1. tetragonal spinel CuMn2O4: DFT (r2SCAN) calculated band gap 0.00 eV